Calculations on CePt2Si2 in P4/nmm with PBE yield a formation energy of -1.09 eV per atom.

Calculations on B1 Pa2 Rh6 in P-3m1 with r²SCAN yield a formation energy of -0.87 eV per atom.

With r²SCAN, we obtain for MgZr2Tl in P4/mmm a formation energy of -0.12 eV per atom.

Calculations on B2 K1 Pt3 in P6/mmm with r²SCAN yield a formation energy of -0.32 eV per atom.

Calculations on Cs3InH6 in I4/m with r²SCAN yield a formation energy of -0.19 eV per atom.

With HSEsol, we obtain for Be2 Pd1 S3 in P42/mmc a formation energy of -1.00 eV per atom.

With r²SCAN, we obtain for Al1 Ni1 Ti1 in P4122 a formation energy of -0.55 eV per atom.

With r²SCAN, we obtain for NbAuZn in P63/mmc a formation energy of -0.15 eV per atom.

With r²SCAN, we obtain for Cr1 La1 S3 in Cmcm a formation energy of -1.76 eV per atom.

With r2SCAN+rVV10, we obtain for niobium triiodide (NbI3) in C2/m a formation energy of -0.59 eV per atom.

With HSEsol, we obtain for Ba1 Cd1 S2 in Pnma a formation energy of -1.55 eV per atom.

With r²SCAN, we obtain for potassium ruthenate (K2RuO4) in C2/m a formation energy of -1.48 eV per atom.